When Rh4InAl3 in P4/mmm (-3% biaxial strain in the (001) plane, other dimensions held) is calculated with DFT-r2SCAN, the D(E) averaged from about 0.2 eV below to about 0.2 eV above EF is 0.281 states/eV per atom, the strain-induced change in total energy is 37.20 meV atom⁻¹ and the direction-averaged in-plane stress σip (positive for tension) is -14.97 GPa. We ran DFT-HSE06 on Li4Ba2SrCaP4 in C2/m (-1.5% uniaxial strain along [100]) and found that its longest Li bond length in the first coordination shell is 2.620 Å and its average lateral strain is 0.343 %. When AlCoIrMn in P4₂22, tetragonal is calculated with PBEsol+DMFT, the maximum dynamically screened moment of a d shell in the paramagnetic state is 3.643 μB and the largest instantaneous d-shell magnetic moment is 3.794 μB. We ran DFT-r2SCAN on TiTaNbMo6 in P312 (-1.5% biaxial strain in the (0001) plane) and found that its a-axis length is 7.622 Å, its cell parameter along the c axis is 2.859 Å, its crystallographic density Dx is 10.36 g/cm^3, its mean NN distance is 2.694 Å, its minimum first-shell distance around Mo is 2.679 Å and its longest Mo bond length in the first coordination shell is 2.859 Å. When La₃GeN₂ in I4/mmm, tetragonal is calculated with PET-OMat-S (machine-learned potential), the C11 is 88.96 GPa, the C12 is 104.2 GPa, the C13 is 52.84 GPa, the C33 is 113.2 GPa and the C44 is -97.88 GPa. When Ni₃Cu₃Fe in R3m, rhombohedral is calculated with DFT-PBEsol, the atomic volume is 11 A^3/atom. When Sc₃P₂Bi in P6₃/mmc, hexagonal (-1.5% uniaxial strain along [0001]) is calculated with DFT-PBEsol, the strain-induced change in total energy is 1.434 meV atom⁻¹ and the axial stress under uniaxial loading (tensile positive) is -1.531 GPa. When TiWCo5Pt in Pmm2 is calculated with DFT-PBEsol (remark: without LO-TO splitting), the highest-frequency Γ mode without LO–TO splitting is 278 1/cm. When 2H-WTe₂ (at 2 GPa) is calculated with LAK, the electron effective mass m* is 0.41 mₑ. When Co₃FeTi₁₂ in C2/m, monoclinic (-3% biaxial strain in the (001) plane, other dimensions held) is calculated with EAM (force field), the strain-induced change in total energy is 28.24 meV atom⁻¹ and the direction-averaged in-plane stress σip (positive for tension) is -10.09 GPa. We ran r²SCAN+D3(BJ) on C₂H₆Hg₂O₆S₂ in C2/c, monoclinic (at 6 GPa) and found that its atomic volume is 10 A^3/atom. We ran DFT-r2SCAN on V₆HfP₄ in P6̄m2, hexagonal (on the lattice of HfCr6P4) and found that its D(E) averaged from about 0.4 eV below to about 0.4 eV above EF is 0.729 states/eV per atom, its shear modulus (VRH average) is 100.5 GPa, its E_Hill is 270.6 GPa, its C11 is 429.5 GPa, its C12 is 267.5 GPa and its C13 is 217.1 GPa.